La<sub>2</sub>Rh<sub>4</sub>As<sub>3</sub>P (P-4m2, tetragonal) | r2SCAN meta-GGA | NN Rh–As separation: 2.40 Å | NN Rh–P separation: 2.40 Å | NN La–As separation: 3.19 Å
Al<sub>4</sub>GeS<sub>4</sub> (Pa-3, cubic) | r2SCAN meta-GGA | NN Al–S separation: 2.29 Å | NN Al–Ge separation: 2.46 Å
Sc<sub>3</sub>Hf<sub>4</sub>Zr (Pmm2, orthorhombic) | r2SCAN meta-GGA | nearest-neighbour Sc–Sc distance: 2.87 Å | NN Sc–Zr separation: 2.87 Å | NN Hf–Zr separation: 2.94 Å | NN Sc–Hf separation: 3.00 Å
LaZnGaAl<sub>2</sub> (I-4m2, tetragonal) | r2SCAN meta-GGA | nearest-neighbour Al–Al distance: 2.56 Å | NN Ga–Al separation: 2.59 Å | NN Zn–Al separation: 2.59 Å | NN La–Al separation: 3.36 Å
BaScMg2 (P4/mmm) | r2SCAN meta-GGA | NN Sc–Mg separation: 3.15 Å | NN Ba–Mg separation: 3.77 Å
Rb5AuO2Te (P4/mmm) | r²SCAN+rVV10 | NN Au–O separation: 2.00 Å | NN Rb–O separation: 2.72 Å | NN Rb–Te separation: 3.76 Å
C<sub>16</sub>H<sub>8</sub>O<sub>10</sub>Sc<sub>2</sub> (I4<sub>1</sub>22, tetragonal) | r²SCAN+rVV10 | NN H–O separation: 0.96 Å | NN H–C separation: 1.08 Å | NN C–O separation: 1.26 Å | nearest-neighbour C–C distance: 1.39 Å | NN Sc–O separation: 2.08 Å
PdPt<sub>2</sub>Zn (Cmmm, orthorhombic) | r2SCAN meta-GGA | NN Pd–Pt separation: 2.72 Å | NN Pt–Zn separation: 2.72 Å
ScMg<sub>4</sub> (R-3m, rhombohedral) | r2SCAN meta-GGA | nearest-neighbour Mg–Mg distance: 3.19 Å | nearest-neighbour Sc–Sc distance: 3.19 Å
Zr<sub>6</sub>RhAu (Pm-3, cubic) | r2SCAN meta-GGA | nearest-neighbour Zr–Zr distance: 2.70 Å | NN Zr–Rh separation: 3.05 Å | NN Zr–Au separation: 3.06 Å
KMnTiSe3 (P-1) | r2SCAN meta-GGA | NN Mn–Se separation: 2.42 Å | NN Ti–Se separation: 2.59 Å | NN K–Se separation: 3.28 Å
La<sub>2</sub>HCl<sub>3</sub> (C2/m, monoclinic) | r²SCAN+rVV10 | NN La–H separation: 2.42 Å | NN La–Cl separation: 2.88 Å
AgCu<sub>3</sub>F<sub>6</sub> (C2/m, monoclinic) | r²SCAN+U | NN Cu–F separation: 1.91 Å | NN Ag–F separation: 2.47 Å
SrGa3CmO7 (Cmm2) | r2SCAN meta-GGA | NN Ga–O separation: 1.79 Å | Cm–O nearest-neighbor distance: 2.36 Å | NN Sr–O separation: 2.54 Å
trigonal CsYZnCl6 (P312) | r²SCAN+rVV10 | NN Zn–Cl separation: 2.47 Å | NN Y–Cl separation: 2.64 Å | NN Cs–Cl separation: 3.43 Å
Ca<sub>8</sub>Cu<sub>2</sub>Al (C2/m, monoclinic) | r2SCAN meta-GGA | NN Ca–Cu separation: 3.01 Å | NN Ca–Al separation: 3.28 Å
Cs<sub>2</sub>Cd<sub>3</sub>F<sub>8</sub> (C2/m, monoclinic) | r2SCAN meta-GGA | NN Cd–F separation: 2.21 Å | NN Cs–F separation: 2.88 Å
KMnVS3 (Cmcm) | r2SCAN meta-GGA | NN Mn–S separation: 2.27 Å | NN V–S separation: 2.52 Å | NN K–S separation: 3.20 Å
Sr2AlRuO6 (R-3m) | r2SCAN meta-GGA | NN Al–O separation: 1.89 Å | NN Ru–O separation: 1.91 Å | NN Sr–O separation: 2.64 Å
Tl2Ca2USe6 (C2/m) | r²SCAN+rVV10 | NN U–Se separation: 2.69 Å | NN Ca–Se separation: 2.94 Å | NN Tl–Se separation: 3.20 Å
CaAg<sub>2</sub>Al<sub>3</sub> (P6/mmm, hexagonal) | r2SCAN meta-GGA | NN Ag–Al separation: 2.71 Å | NN Ca–Ag separation: 3.18 Å
Pa<sub>3</sub>Be<sub>2</sub>Si<sub>4</sub> (C2/m, monoclinic) | r2SCAN meta-GGA | NN Be–Si separation: 2.16 Å | NN Pa–Be separation: 2.98 Å | NN Pa–Si separation: 2.98 Å
CsBaUCl<sub>6</sub> (P-31c, trigonal) | r²SCAN+U | NN U–Cl separation: 2.78 Å | NN Ba–Cl separation: 3.07 Å | NN Cs–Cl separation: 3.52 Å
Au<sub>2</sub>SiTe<sub>3</sub> (Imm2, orthorhombic) | r²SCAN+rVV10 | NN Si–Te separation: 2.52 Å | NN Au–Te separation: 2.68 Å